Simulation summary

Bi2Sb2Se3Te3 (space group Cm), (010) surface, 6.3 Å film | PBE+D3 | theoretical energy band gap 0.67 eV
CsCl-type TiZn (110) surface, 13.2 Å film | DFT (PBEsol) | theoretical energy band gap 0.00 eV
ordered Mg0.5Zn0.5O (110) surface (space group P4/mmm, tetragonal), 8.5 Å film | PBE+D3 | E_vac − E_CBM 3.29 eV
CdPbSeTe (11-20) surface (space group R3m, rhombohedral), 8.7 Å film | HSE06 hybrid DFT | theoretical lowest direct band-gap energy E_dir 2.458 eV
antifluorite potassium oxide (110) surface, 11.2 Å film | r2SCAN meta-GGA | surface energy γ 0.40 J/m^2
Cd2Hg3PbS3Se3 (space group P31m, trigonal) | r2SCAN meta-GGA (remark: doubtful: it includes the strain energy of another functional's geometry) | E_mix (ref. CdHgSSe and PbHgSSe, both P3m1) -6.059 meV per atom
wurtzite aluminum arsenide (11-20) surface, 12.0 Å film | DFT (PBEsol) | mean nearest-neighbor separation 2.436 Å | distance between the top and bottom atomic planes of the slab 10.45 Å | closest atom–atom distance 2.405 Å
AlIn2P3 (10-10) surface (space group P-3m1, trigonal), 9.8 Å film | DFT (PBEsol) | D(E) averaged from about 0.2 eV below to about 0.2 eV above EF 0.278 states/eV per atom
CoFe (100) surface (space group Cmmm, orthorhombic), 5.6 Å film | DFT (PBEsol) | net spin moment 2.29 Bohr magnetons per atom
altaite (lead telluride), (001)-oriented surface, 9.8 Å film | DFT (PBE) | surface energy γ 0.20 J/m^2
ordered Hf0.5Ti0.5O2 (001) surface (space group C2/m, monoclinic), 14.5 Å film | rev-vdW-DF2 | theoretical lowest direct band-gap energy E_dir 3.256 eV
bismuth telluride (space group R-3m, rhombohedral), nanosheet, 1 layer | DFT-LDA | E_vac − E_CBM 4.38 eV; vs measured: Bi2Te3 (R-3m): electron affinity = 5.2 eV